Simulation summary

Compound; Space group; Case; Functional; Remark; Result
β-Ga2O3; C2/m; Be on Ga's site next to Be on Ga's site, charge -1, spin 1/2, on the Ga site with 4 O at a mean 1.84 Å and the Ga site with 4 O at a mean 1.84 Å, about Cs symmetry, nucleus: Ga with 6 O at 1.92 to 2.12 Å, 2.12 Å from the atom with the most spin; r2SCAN on HSE06 geometries; the sign means little, as η is near 1; e²qQ/h for ⁶⁹Ga 15.4 MHz
GaN; -; complex of a Ca-on-Ga substitution and a Sc-on-Ga substitution, charge +1, spin 1, about Cs symmetry, nucleus: Ga with 4 N at 1.92 to 1.96 Å, 1.96 Å from the atom with the most spin, mean of 2 alike; r2SCAN on HSE06 geometries; -; "e²qQ/h for ⁶⁹Ga 17.5 MHz; spin-up minus spin-down electron count in the atom's Voronoi cell -0.007 electrons"